DFT results

BaAgZn2Ga (space group Imm2) / HSE06 / electronic density of states near the Fermi level (within about 0.2 eV) 0.372 states/eV per atom
Ba2ScSnO6 (space group Fm-3m, cubic) / r²SCAN / electronic density of states near the Fermi level (within about 0.2 eV) 0.787 states/eV per atom / G_VRH 75.70 GPa / Young's modulus (Voigt–Reuss–Hill average) 192.8 GPa / elastic tensor component C11 261.2 GPa / elastic tensor component C12 82.01 GPa / elastic tensor component C44 67.62 GPa
Sn3Si7 (space group I-4m2), -1% biaxial strain in the (001) plane / r²SCAN / electronic density of states near the Fermi level (within about 0.2 eV) 0.114 states/eV per atom / strain energy 2.040 meV/atom / ⟨σ∥⟩ (tension positive) -1.382 GPa
AuGa2AlSb4 (space group C2/m, monoclinic) / HSE06 / electronic density of states near the Fermi level (within about 0.2 eV) 0.384 states/eV per atom
PtIrSi (space group P4/nmm, tetragonal), in the unit cell of PtNiSi / PBEsol / electronic density of states near the Fermi level (within about 0.2 eV) 0.420 states/eV per atom / direction-averaged Drude plasma frequency 5.540 eV / intraband plasma frequency ωp (E ∥ ab) 5.914 eV / free-carrier plasma energy in the c direction 4.703 eV / orientation-averaged ρλ product 9.960 10⁻¹⁶ Ω m² / bulk resistivity × MFP, basal plane 8.962 10⁻¹⁶ Ω m²
ScNi4Zn (space group F-43m, cubic) / SCAN / electronic density of states near the Fermi level (within about 0.2 eV) 0.576 states/eV per atom
Au2Pd2In (space group C2/m, monoclinic) / HSE06 / electronic density of states near the Fermi level (within about 0.2 eV) 0.291 states/eV per atom
BaPd2Ge (space group R-3m) / optB88-vdW / electronic density of states near the Fermi level (within about 0.2 eV) 0.616 states/eV per atom